Calculated properties

## orthorhombic Mn2Se4Zr (space group Cmmm, No. 65)
DFT-r2SCAN results
net magnetic moment: 0.00 μB/atom